r2SCAN + Boltzmann transport predicts that Si-terminated C54 TiSi2(011) with a flat, clean surface (cut with its top layer 0.96 Å above the next (Ti) layer, primitive surface cell, with a the shortest axis and c the longest) (remark: this method missed its lab check on pure metals) has a diffuseness 1 - p of electron scattering (share of drift momentum lost, 0 if specular) of 0.345, an added resistivity times thickness per surface of a thick film (averaged over current directions) of 8.36 μΩ cm nm, an added resistivity times thickness per surface of a thick film (current along [100]) of 5.35 μΩ cm nm, an added resistivity times thickness per surface of a thick film (current along [01-1]) of 11.36 μΩ cm nm, a diffuseness 1 - p of electron scattering (share of drift momentum lost, 0 if specular) (before relaxation) of 0.307 and an added resistivity times thickness per surface of a thick film (if it were fully diffuse) of 24.20 μΩ cm nm.
PBEsol + Boltzmann transport predicts that CsCl-type ScAl(110) under a thin melt-quenched SiO2 layer (layer of 40 atoms per nm², mean of 2 samples, 128 Å² surface cell) (remark: the same calculation in r2SCAN missed its lab check on pure metals; a learned potential made the layer; the bare face reconstructs in this cell) has a diffuseness 1 - p of electron scattering (share of drift momentum lost, 0 if specular) of 0.450, an added resistivity times thickness per surface of a thick film (averaged over current directions) of 17.07 μΩ cm nm, an added resistivity times thickness per surface of a thick film (current along [001]) of 15.61 μΩ cm nm and an added resistivity times thickness per surface of a thick film (current along [1-10]) of 18.47 μΩ cm nm.
LAK + Boltzmann transport gives Al-terminated L12 Al3Sc(210) with a flat, clean surface ((1×1) surface cell) (remark: the same calculation in r2SCAN missed its lab check on pure metals) a diffuseness 1 - p of electron scattering (share of drift momentum lost, 0 if specular) of 0.647, an added resistivity times thickness per surface of a thick film (averaged over current directions) of 16.55 μΩ cm nm, an added resistivity times thickness per surface of a thick film (current along [001]) of 12.10 μΩ cm nm, an added resistivity times thickness per surface of a thick film (current along [1-20]) of 20.99 μΩ cm nm, a diffuseness 1 - p of electron scattering (share of drift momentum lost, 0 if specular) (before relaxation) of 0.643 and an added resistivity times thickness per surface of a thick film (if it were fully diffuse) of 25.57 μΩ cm nm.
PBEsol + Boltzmann transport predicts that fcc Rh(100) with a thin SiO2 capping layer generated by melt-quench (overlayer of 39 atoms/nm², configurational average (n = 2), 116 Å² surface supercell) (remark: the same calculation in r2SCAN missed its lab check; a learned potential made the layer) has a diffuseness 1 - p of electron scattering (share of drift momentum lost, 0 if specular) of 0.828 and an added resistivity times thickness per surface of a thick film of 5.55 μΩ cm nm.
LAK + Boltzmann transport predicts that fcc Cu(111) with a thin SiC capping layer generated by melt-quench (overlayer of 43 atoms/nm², configurational average (n = 2), 89 Å² surface supercell) (remark: the same calculation in r2SCAN missed its lab check; a learned potential made the layer) has a diffuseness 1 - p of electron scattering (share of drift momentum lost, 0 if specular) of 1.059 and an added resistivity times thickness per surface of a thick film of 12.44 μΩ cm nm.
PBEsol + Boltzmann transport gives CsCl-type IrAl(110) with one surface Ir vacancy per cell (A = 101 Å² per surface cell) (remark: the same calculation in r2SCAN missed its lab check on pure metals; a wider cell would probably scatter more) a diffuseness 1 - p of electron scattering (share of drift momentum lost, 0 if specular) of 0.466, an added resistivity times thickness per surface of a thick film (averaged over current directions) of 19.01 μΩ cm nm, an added resistivity times thickness per surface of a thick film (current along [001]) of 16.20 μΩ cm nm, an added resistivity times thickness per surface of a thick film (current along [1-10]) of 21.70 μΩ cm nm, a diffuse-scattering cross-section per defect of 23.6 Å² and a rise in resistivity times thickness over the clean surface's, scaled to one defect per nm² of 9.63 μΩ cm nm.
PBEsol + Boltzmann transport predicts that Pd/Si-terminated Fe2P-type Pd2Si(0001) with one adsorbed N atom per cell (cut with its top layer 1.75 Å above the next (Pd/Si) layer, termination variant 1, 145 Å² surface cell) (remark: the same calculation in r2SCAN missed its lab check on pure metals) has a diffuseness 1 - p of electron scattering (share of drift momentum lost, 0 if specular) of 0.522, an added resistivity times thickness per surface of a thick film of 27.05 μΩ cm nm, a diffuse-scattering cross-section per defect of 66.8 Å² and a rise in resistivity times thickness over the clean surface's, scaled to one defect per nm² of 34.62 μΩ cm nm.
r2SCAN + Boltzmann transport predicts that D019 Al3Y(0001) with one adsorbed H atom per cell (137 Å² surface cell) (remark: this method missed its lab check on pure metals) has a diffuseness 1 - p of electron scattering (share of drift momentum lost, 0 if specular) of 0.491, an added resistivity times thickness per surface of a thick film of 29.44 μΩ cm nm, a diffuse-scattering cross-section per defect of 21.5 Å² and a rise in resistivity times thickness over the clean surface's, scaled to one defect per nm² of 12.92 μΩ cm nm.
LAK + Boltzmann transport predicts that fcc Rh(111) under a graphene monolayer (A = 100 Å² per surface cell) (remark: the same calculation in r2SCAN missed its lab check) has a diffuseness 1 - p of electron scattering (share of drift momentum lost, 0 if specular) of 0.675 and an added resistivity times thickness per surface of a thick film of 3.49 μΩ cm nm.
PBEsol + spin-orbit coupling + Boltzmann transport gives PtSi(001)-Si (MnP prototype), flat clean surface (as-cut spacing of 0.66 Å from the top layer to the (Pt) layer below, primitive surface cell) (remark: the same calculation in r2SCAN missed its lab check on pure metals) a diffuseness 1 - p of electron scattering (share of drift momentum lost, 0 if specular) of 0.084, an added resistivity times thickness per surface of a thick film (averaged over current directions) of 2.20 μΩ cm nm, an added resistivity times thickness per surface of a thick film (current along [010]) of 4.01 μΩ cm nm, an added resistivity times thickness per surface of a thick film (current along [100]) of 0.43 μΩ cm nm, a diffuseness 1 - p of electron scattering (share of drift momentum lost, 0 if specular) (before relaxation) of 0.080 and an added resistivity times thickness per surface of a thick film (if it were fully diffuse) of 26.37 μΩ cm nm.
LAK + Boltzmann transport predicts that hcp Ru(0001) with 7.9 nm⁻² of H, randomly deposited and then annealed (2-sample average, 101 Å² lateral cell) (remark: the same calculation in r2SCAN missed its lab check) has a diffuseness 1 - p of electron scattering (share of drift momentum lost, 0 if specular) of 0.277 and an added resistivity times thickness per surface of a thick film of 1.98 μΩ cm nm.
PBEsol + Boltzmann transport gives CsCl-type NiAl(110) roughened by a two-layer-high mound of about one monolayer of its own atoms (A = 93 Å² per surface cell) (remark: the same calculation in r2SCAN missed its lab check on pure metals) a diffuseness 1 - p of electron scattering (share of drift momentum lost, 0 if specular) of 0.871, an added resistivity times thickness per surface of a thick film (averaged over current directions) of 11.98 μΩ cm nm, an added resistivity times thickness per surface of a thick film (current along [001]) of 8.49 μΩ cm nm and an added resistivity times thickness per surface of a thick film (current along [1-10]) of 15.50 μΩ cm nm.
r2SCAN + Boltzmann transport gives bcc Mo(211) with an ordered adlayer of one H atom per primitive surface cell ((1×1) surface cell) (remark: this method missed its lab check; the layer's order was imposed; the layer has no moiré or disorder to scatter from) a diffuseness 1 - p of electron scattering (share of drift momentum lost, 0 if specular) of 0.406, an added resistivity times thickness per surface of a thick film (averaged over current directions) of 4.66 μΩ cm nm, an added resistivity times thickness per surface of a thick film (current along [1-1-1]) of 4.06 μΩ cm nm and an added resistivity times thickness per surface of a thick film (current along [01-1]) of 5.26 μΩ cm nm.
LAK + Boltzmann transport gives fluorite AuAl2(110) under a thin melt-quenched SiO2 layer (overlayer of 39 atoms/nm², configurational average (n = 2), 153 Å² surface supercell) (remark: the same calculation in r2SCAN missed its lab check on pure metals; a learned potential made the layer; the bare face reconstructs in this cell) a diffuseness 1 - p of electron scattering (share of drift momentum lost, 0 if specular) of 0.825, an added resistivity times thickness per surface of a thick film (averaged over current directions) of 14.66 μΩ cm nm, an added resistivity times thickness per surface of a thick film (current along [1-10]) of 14.73 μΩ cm nm and an added resistivity times thickness per surface of a thick film (current along [001]) of 14.59 μΩ cm nm.
PBEsol + Boltzmann transport gives P21/m AuAl(010) with a flat, clean surface (160 Å² surface cell, cell with β = 92°) (remark: the same calculation in r2SCAN missed its lab check on pure metals) a diffuseness 1 - p of electron scattering (share of drift momentum lost, 0 if specular) of 0.223, an added resistivity times thickness per surface of a thick film (averaged over current directions) of 4.47 μΩ cm nm, an added resistivity times thickness per surface of a thick film (current along [100]) of 6.26 μΩ cm nm, an added resistivity times thickness per surface of a thick film (current perpendicular to [100]) of 2.68 μΩ cm nm, a diffuseness 1 - p of electron scattering (share of drift momentum lost, 0 if specular) (before relaxation) of 0.220 and an added resistivity times thickness per surface of a thick film (if it were fully diffuse) of 20.07 μΩ cm nm.
PBEsol + Boltzmann transport gives Al-terminated θ-CuAl2(100) under a thin melt-quenched TiN layer (115 Å² surface cell, crystal cut with its topmost layer 1.09 Å above the adjacent (Al) layer, covered by 43 atoms/nm², mean of 2 samples) (remark: the same calculation in r2SCAN missed its lab check on pure metals; a learned potential made the layer; the bare face reconstructs in this cell; so thin a layer can crystallize, which makes the result depend on the cell) a diffuseness 1 - p of electron scattering (share of drift momentum lost, 0 if specular) of 0.863, an added resistivity times thickness per surface of a thick film (averaged over current directions) of 12.21 μΩ cm nm, an added resistivity times thickness per surface of a thick film (current along [001]) of 10.62 μΩ cm nm and an added resistivity times thickness per surface of a thick film (current along [010]) of 13.79 μΩ cm nm.